DFT results

We ran HSE06 on r²SCAN geometries on an In atom (bonded to 4 O at 1.98 to 2.12 Å) in a-InGaZnO$_4$ at a low density of 4.75 g/cm³ (sample 4, generated by quenching, no defect introduced) (remark: such values missed their lab check, which had only other elements; a learned potential made the glass) and found that its ¹¹⁵In nuclear quadrupole coupling constant (C_Q) is -347 MHz.